compound & case & theory & (+2/+1) charge transition level below the CBM [eV] & (+1/0) charge transition level above the VBM [eV] & (+1/0) charge transition level below the CBM [eV] & (0/-1) charge transition level above the VBM [eV] & (0/-1) charge transition level below the CBM [eV] \\
\hline
15R-SiC & vacancy on the C sublattice, site 3a at 0 0 0.32 & r²SCAN with HSE06 band edges & 1.19 & 1.90 & 0.95 & 2.85 & 0.00 \\